Computed values

HSE06-D3(BJ)//r2SCAN+rVV10 run on methylated amorphous SiO2 (a model of SiOCH), with 2.8 Si-CH3 and 1.4 OH per nm², reaction OH* + phenol → OPh* + H2O, 1.45 nm² cell (remark: r2SCAN+rVV10 missed its lab check on barriers; one patch of a glass that a learned potential made; the slab may have a lower form) finished: energy barrier with respect to the adsorbed state = 1.55 eV, saddle-point energy relative to the isolated reactants = 0.61 eV
HSE06-D3(BJ)//r2SCAN+rVV10 run on silicon (001)-2x1 passivated with chlorine except at the sites involved, reaction SiF4(g) → SiF3* + F* (dissociative adsorption) at the two atoms of one dimer (bare Si and bare Si), simulation cell of area 2.36 nm² (remark: r2SCAN+rVV10 missed its lab check on barriers) finished: ΔE‡ relative to the adsorbed reactants = 0.47 eV, ΔETS (vs. separated reactants) = 0.11 eV, ΔE‡_rev = 1.92 eV, overall barrier Eb (biggest climb from any state to a downstream state in the energy diagram) = 0.47 eV